{"formula": "the aqueous cleavage of the In-N bond of In(OH)F(H2O)-NHIn(OH)2(H2O) (a cluster model of InN) by OH⁻", "case": "3 further explicit waters, etchant at 1 mol/L, hydrolysis", "xc": "ωB97M-V/C-PCM//B3LYP-D4", "remark": "this method missed its lab check; includes the metal's uptake of water; the metal may hold too few waters; forms with a further bridge, which can be much lower, were left out", "free energy of the pre-reaction complex with respect to the isolated reactants at 25 °C [kJ mol⁻¹]": -95.7, "G(product complex) − G(separated reactants) at 25 °C [kJ mol⁻¹]": -107.8}
{"formula": "amorphous In-Ga-Zn oxide (In:Ga:Zn = 1:2:1)", "case": "Ga atom (bonded to 4 O at 1.82 to 1.85 Å) (the higher in coupling of 2 such), defect-free, quenched sample 6", "xc": "r²SCAN", "remark": "such values missed their lab check; a learned potential made the glass", "quadrupole interaction constant C_Q of the ⁷¹Ga nucleus [MHz]": 18.5, "EFG tensor asymmetry": 0.68}
{"formula": "AlN", "sg": "P6_3mc, no. 186", "case": "O interstitial at the a+c mixed threading dislocation core, Burgers vector b = 1/3⟨11-23⟩, ξ ∥ [0001], glide plane (1-100), most stable core structure found, defect spacing of 10.0 Å along the dislocation line", "xc": "HSE06 on r2SCAN geometries", "remark": "not checked against measurements", "(0/-2) transition level above the bulk valence band maximum for the defect in bulk material [eV]": 3.32}
{"formula": "ZnF2(110) slab", "case": "reaction Zn(tfac)* + F* → Zn vacancy + ZnF(tfac)(g) (tfac = trifluoroacetylacetonate) at a top Zn atom (originally bonded to 5 F), surface area of 1.65 nm² per cell", "xc": "HSE06-D3(BJ)//r2SCAN+rVV10", "remark": "not checked against measurements", "desorption energy of the volatile etch product [eV]": 3.46}